{"formula": "HfTa2Nb4N7", "sg": "Cm", "case": "+1% biaxial strain in the (001) plane", "xc": "DFT-r2SCAN", "calculated Eg [eV]": 0.00}
{"formula": "Ca3Zr3In2C2", "sg": "P-4m2", "xc": "DFT-r2SCAN", "atomic volume [A^3/atom]": 21.5}